First-principles data

Formula; Space group; System; Method; Remark; log10 of the equilibrium concentration of dissolved He in atoms per host atom at 100 °C; log10 of the equilibrium concentration of dissolved He in atoms per host atom at 400 °C; log10 of the equilibrium concentration of dissolved He in atoms per host atom at 800 °C
W; Im-3m; He trapped at a vacancy, vacancies in equilibrium, under 1 bar of He, if no compound forms; RPBE on rescaled r2SCAN geometries; not checked against measurements; -73.7; -43.6; -29.6